Calculated properties

When Si: the Si(001) surface with 3 Al and 1 O added, structure 44e0ed is calculated with PBEsol, the energy from the start is -0.45 eV.

When HfO2: the (−111) surface of monoclinic HfO2 with 3 O and 2 H added, structure add24e is calculated with PBEsol, the energy from the start is -0.43 eV.